| crystal | system | method | remark | BE(Co 2p3/2) relative to the Fermi edge with single-line experimental calibration [eV] |
|---|---|---|---|---|
| bare CoSi2(111), ending in a Si-Co-Si trilayer | surface Co atom (bonded to 7 Si, and to Si of the adsorbate; 0.5 Å below the adsorbate-free surface's top heavy atom; one of 2 alike) beside reacted Si2H6 (split into SiH3 (on Co) and SiH3 (on Co and Si)), coverage 0.91 per nm² | r2SCAN ΔSCF on r2SCAN+rVV10 geometries | its lab check passed, but had no case like this; its calibration, in a metal, may not carry over; other products may be lower | 778.55 |
| bare Co(0001) | surface Co atom (bonded to H and 9 Co; level with the adsorbate-free surface's top heavy atom; one of 3 alike) beside reacted EtSH (split into C2H5S (on Co) and H (on Co)), coverage 1.19 per nm² | RPBE ΔSCF on r2SCAN+rVV10 geometries | its lab check passed, but had no case like this; its calibration, in a metal, may not carry over; other products may be lower; about the mean of a spin-split line | 778.14 |